Simulation summary

Within PBEsol+DMFT, Nb4W3 [C2/m] is found to have a maximum PM-phase persistent d-shell moment of 0.058 Bohr magnetons, a largest instantaneous d-shell moment m_inst of 1.713 Bohr magnetons and a quasiparticle mass enhancement of 1.049.